Computed values

rhombohedral ZnBe₅N₄ (No. 160)
functional: r2SCAN meta-GGA
density: 3.70 g/cc
E_coh per atom: 4.92 eV/atom

rhombohedral Ca₂BN₂Br (No. 166)
functional: DFT (PBE)
density: 2.91 g/cc
energy above the lowest-energy combination of other phases: -44 meV/atom
E_coh per atom: 5.10 eV/atom

cubic NiB (No. 198)
functional: r2SCAN meta-GGA
density: 7.25 g/cc
E_coh per atom: 5.46 eV/atom
N(EF): 0.222 per eV per atom
observed: NiB (CrB type, Cmcm): density = 7.13 g/cm³

CdI2-type ZrTe₂
functional: r2SCAN+D4
density: 6.08 g/cc
energy above the lowest-energy combination of other phases: -78 meV/atom
N(EF): 0.17 per eV per atom
observed: density = 6.38 g/cm³

C14 TiCr2 (P63/mmc)
functional: r2SCAN meta-GGA
density: 6.34 g/cc
energy above the lowest-energy combination of other phases: 103 meV/atom
E_coh per atom: 3.78 eV/atom
N(EF): 0.53 per eV per atom

CrAsO4 (I41md)
functional: r2SCAN meta-GGA
density: 5.52 g/cc
energy above the lowest-energy combination of other phases: 5 meV/atom
E_coh per atom: 4.72 eV/atom

KAlS2 (C2/c), no spin
functional: DFT (PBE)
density: 1.92 g/cc
E_coh per atom: 3.91 eV/atom

monoclinic Ga₂Si₂O₇ (No. 12)
functional: r2SCAN meta-GGA
density: 4.47 g/cc
energy above the lowest-energy combination of other phases: 60 meV/atom
E_coh per atom: 5.71 eV/atom

Tl2Ba2Se3 (R-3m)
functional: r2SCAN+rVV10
density: 6.41 g/cc
energy above the lowest-energy combination of other phases: 2 meV/atom
E_coh per atom: 4.01 eV/atom

Cd2MnI6 (P-31m)
functional: r2SCAN+rVV10
density: 5.47 g/cc
E_coh per atom: 2.39 eV/atom

monoclinic SnTaO₂F₃ (No. 9), no spin
functional: r2SCAN+rVV10
density: 6.27 g/cc
E_coh per atom: 5.75 eV/atom

orthorhombic NbI₃Br (No. 36)
functional: r2SCAN+D4
density: 5.15 g/cc
energy above the lowest-energy combination of other phases: 6 meV/atom

monoclinic BiHgO₂Br (No. 15)
functional: r2SCAN+D4
density: 8.30 g/cc
energy above the lowest-energy combination of other phases: 22 meV/atom

FeNiB2 (Pmc21)
functional: r2SCAN meta-GGA
density: 7.06 g/cc
N(EF): 0.47 per eV per atom

orthorhombic LuPtSi (No. 62)
functional: r2SCAN meta-GGA
density: 12.44 g/cc
energy above the lowest-energy combination of other phases: -44 meV/atom
E_coh per atom: 6.16 eV/atom
N(EF): 0.35 per eV per atom

tetragonal FeClF₂ (No. 136)
functional: r2SCAN+U
density: 3.54 g/cc
energy above the lowest-energy combination of other phases: 40 meV/atom

monoclinic Mn₂SnO₆ (No. 12)
functional: r2SCAN+U
density: 5.50 g/cc

cubic Rb₂KMoF₆ (No. 225)
functional: r2SCAN+U
density: 3.72 g/cc
energy above the lowest-energy combination of other phases: -6 meV/atom
observed: density = 3.92 g/cm³ (elpasolite, powder)

Li3ZnInGe2 (R3m)
functional: r2SCAN+rVV10
density: 4.86 g/cc
energy above the lowest-energy combination of other phases: 11 meV/atom
E_coh per atom: 2.81 eV/atom

tetragonal UOsIrSi₂ (No. 129)
functional: r2SCAN meta-GGA
density: 13.52 g/cc
energy above the lowest-energy combination of other phases: 28 meV/atom
E_coh per atom: 6.83 eV/atom
N(EF): 0.47 per eV per atom

trigonal HfAs₂O₆F₂ (No. 147)
functional: r2SCAN+rVV10
density: 4.62 g/cc
energy above the lowest-energy combination of other phases: 45 meV/atom
E_coh per atom: 5.13 eV/atom

orthorhombic MoO₂Cl₂ (No. 36)
functional: r2SCAN+rVV10
density: 3.24 g/cc
energy above the lowest-energy combination of other phases: -38 meV/atom
E_coh per atom: 4.53 eV/atom
observed: MoO2Cl2 (phase not stated): density = 3.31 g/cm³ (290 K)

AgTaSe3 (Cmcm)
functional: r2SCAN+D4
density: 8.27 g/cc
energy above the lowest-energy combination of other phases: 16 meV/atom
N(EF): 0.03 per eV per atom

PbCdTe2 (P212121)
functional: r2SCAN+rVV10
density: 7.15 g/cc
E_coh per atom: 2.79 eV/atom

CsLu3As2Se2 (R-3m)
functional: r2SCAN meta-GGA
density: 7.46 g/cc
energy above the lowest-energy combination of other phases: 12 meV/atom
E_coh per atom: 4.87 eV/atom

tetragonal Zr₅Al₃ (No. 139)
functional: r2SCAN meta-GGA
density: 5.55 g/cc
energy above the lowest-energy combination of other phases: 55 meV/atom
E_coh per atom: 5.30 eV/atom
N(EF): 0.78 per eV per atom
observed: Zr5Al3 (phase not stated): density = 5.392 g/cm³ (X-ray density)

Li2B2S5 (Cmcm)
functional: DFT (PBEsol)
density: 1.88 g/cc

tetragonal Sr₂MgUO₆ (No. 87)
functional: DFT (PBE)
density: 6.27 g/cc
energy above the lowest-energy combination of other phases: 33 meV/atom
E_coh per atom: 6.01 eV/atom

tetragonal Ta₃Mo₃N₄ (No. 99)
functional: r2SCAN meta-GGA
density: 12.72 g/cc
energy above the lowest-energy combination of other phases: 62 meV/atom
E_coh per atom: 6.85 eV/atom
N(EF): 0.30 per eV per atom

orthorhombic BaRh₂Zn₃ (No. 63)
functional: r2SCAN meta-GGA
density: 7.71 g/cc
E_coh per atom: 3.32 eV/atom
N(EF): 0.36 per eV per atom

tetragonal Pt₂RhGa (No. 139), no spin
functional: r2SCAN meta-GGA
density: 15.98 g/cc
E_coh per atom: 5.24 eV/atom
N(EF): 1.42 per eV per atom

ScIrZn2 (Fm-3m)
functional: DFT (PBE)
density: 9.92 g/cc
energy above the lowest-energy combination of other phases: 75 meV/atom
E_coh per atom: 3.89 eV/atom
N(EF): 0.65 per eV per atom